Computed values

Within HSE06, SmPaO₄ (Fd3̄m) (remark: 4f levels left out) is found to have a calculated least direct gap of 4.51 eV.